Task: estimate the r2SCAN+rVV10 result for rhombohedral Bi2Sr3Te2S4 [R-3m].
Answer: volume 29.5 A^3/atom

Task: estimate the r2SCAN+U result for monoclinic CaCr3O13P3 [P21/m].
Answer: volume 11.7 A^3/atom